rMS-RPBEl run on tetragonal LaFeCoP₂ (space group I4̄m2, tetragonal) finished: calculated band gap Eg = 0.0 eV